First-principles data

Q: What does HSE give for a vacancy of B next to interstitial H in cubic BAs (F-43m)?
A: The (0/1-) charge transition level above the VBM is 0.64 eV, the (0/1-) charge transition level below the CBM is 1.18 eV, the (1-/2-) charge transition level above the VBM is 1.09 eV and the (1-/2-) charge transition level below the CBM is 0.74 eV.

Task: estimate the r²SCAN with HSE06 band edges result for interstitial O in Ag2CuAsO4 (P1) (remark: further charges may be stable).
Answer: luminescence band width at 300 K for capture of a hole by the defect with charge -1 0.26 eV

Q: What does r²SCAN give for Heusler Co2FeGe (111) (Fm-3m) (terminated by half a layer of Ge, with Co beneath)?
A: The Δz of surface Ge (positive away from the slab center) is -0.14 Å.

Task: estimate the r²SCAN with HSE06 band edges result for a substitutional Pb impurity at the Bi site in ε-bismuth oxide (remark: further charges may be stable).
Answer: (1+/1-) charge transition level above the VBM 0.86 eV and (1+/1-) charge transition level below the CBM 2.42 eV

Task: estimate the r²SCAN result for the (101) surface of SrPt2Sb2 (P4/nmm) (ending in half a plane of Sr over half a plane of Sr and PtSb).
Answer: directionally averaged tensile surface stress 1.1 N/m

Q: What does r²SCAN+rVV10 give for ScI3 (scandium iodide) (R-3)?
A: The E_vac − E_CBM (monolayer) is 4.06 eV, the monolayer thickness between outermost atomic centers is 3.35 Å, the relaxation strain of the exfoliated layer is 0.3 %, the stacking period per layer in the parent crystal is 6.80 Å and the shortest interlayer contact distance d_min is 4.18 Å.

Task: estimate the PBE0 result for N on the B site paired with N on the B site in h-boron nitride (P63/mmc) (remark: the host may rearrange around N_B–N_B(-1); the host may rearrange around N_B(-1)).
Answer: association energy ((N_B-N_B) (q = -1) from N_B (q = -1) + N_B (q = 0), isolated defects minus complex) 0.61 eV

Task: estimate the r²SCAN with HSE06 band edges result for Ga vacancy in GaPSeS3 (P1) (in the growth that favours it most) (remark: further charges may be stable).
Answer: formation energy with the Fermi level at midgap 1.59 eV